r2SCAN + SOC predicts that LaRh6Ge4 (space group P-6m2) (r2SCAN structure) has a ⟨vF⟩ of 4.41 ×10⁵ m/s.

DFT (PBEsol) predicts that RhSb (space group Pnma, #62) (r2SCAN structure, axes b < a < c) has a ⟨vF⟩ of 4.90 ×10⁵ m/s.

r2SCAN + SOC gives Mg2BaSi2 (space group I4/mmm, #139) (r2SCAN structure) a ⟨vF⟩ of 5.09 ×10⁵ m/s.

r2SCAN + SOC predicts that CoSn-type PbRh (r2SCAN structure) has a ⟨vF⟩ of 7.69 ×10⁵ m/s.

DFT (PBEsol) predicts that epsilon-nickel nitride (r2SCAN structure) has a ⟨vF⟩ of 2.59 ×10⁵ m/s.

HSE06 hybrid DFT gives RuTaB (space group Pmma, #51) (r2SCAN structure, axes b < c < a) a ⟨vF⟩ of 4.62 ×10⁵ m/s.

r2SCAN + SOC gives Cu2SrSb2 (space group P4/nmm, #129) (r2SCAN structure) a ⟨vF⟩ of 8.29 ×10⁵ m/s.

r2SCAN + SOC predicts that LaMgCu2 (space group P63/mmc) (r2SCAN structure) has a ⟨vF⟩ of 4.96 ×10⁵ m/s.

r2SCAN + SOC predicts that NiYGe3 (space group Cmmm, #65) (r2SCAN structure, axes a < c < b) has a ⟨vF⟩ of 7.38 ×10⁵ m/s.

HSE06 hybrid DFT gives Cu2CaGe2 (space group I4/mmm, #139) (r2SCAN structure) a ⟨vF⟩ of 10.6 ×10⁵ m/s.

r2SCAN + SOC gives vulcanite copper monotelluride (space group Pmmn, #59) (r2SCAN structure, axes a < b < c) (remark: without dispersion, so weakly bound layers or chains may lie too far apart; the lattice has imaginary phonons at 295 K in one or more functionals) a ⟨vF⟩ of 8.68 ×10⁵ m/s.

r2SCAN meta-GGA predicts that Au5K (space group P6/mmm, #191) (r2SCAN structure) has a ⟨vF⟩ of 10.9 ×10⁵ m/s.

DFT (PBEsol) gives BiSnK2 (space group Pbcm, #57) (r2SCAN structure, axes c < a < b) (remark: without dispersion, so weakly bound layers or chains may lie too far apart) a ⟨vF⟩ of 6.78 ×10⁵ m/s.

DFT (PBEsol) gives ZrRhGa (space group P-62m) (r2SCAN structure) a ⟨vF⟩ of 3.68 ×10⁵ m/s.

r2SCAN + SOC predicts that titanium diarsenide (TiAs2) (space group Pnnm, #58) (r2SCAN structure, axes c < a < b) has a ⟨vF⟩ of 3.55 ×10⁵ m/s.

r2SCAN meta-GGA gives half-Heusler NiMgSb (r2SCAN structure) a ⟨vF⟩ of 7.40 ×10⁵ m/s.

HSE06 hybrid DFT predicts that TiOsP (space group P-62m) (r2SCAN structure) has a ⟨vF⟩ of 3.06 ×10⁵ m/s.

DFT (PBEsol) gives potassium hexaboride (KB6) (space group Pm-3m, #221) (r2SCAN structure) a ⟨vF⟩ of 6.86 ×10⁵ m/s.

r2SCAN + SOC gives Sr3Au2 (space group R-3) (r2SCAN structure) a ⟨vF⟩ of 2.85 ×10⁵ m/s.

HSE06 hybrid DFT gives Li2AgPb (space group F-43m) (r2SCAN structure) a ⟨vF⟩ of 11.7 ×10⁵ m/s.

r2SCAN meta-GGA predicts that AlPt3 (space group P4/mbm, #127) (r2SCAN structure) has a ⟨vF⟩ of 4.27 ×10⁵ m/s.

r2SCAN + SOC gives In2Ni3S2 shandite (r2SCAN structure) a ⟨vF⟩ of 4.08 ×10⁵ m/s.

r2SCAN + SOC gives ZrGeTe (space group P4/nmm, #129) (r2SCAN structure) a ⟨vF⟩ of 7.35 ×10⁵ m/s.

r2SCAN meta-GGA gives AuNi3Si6 (space group R-3m, #166) (r2SCAN structure) a ⟨vF⟩ of 10.1 ×10⁵ m/s.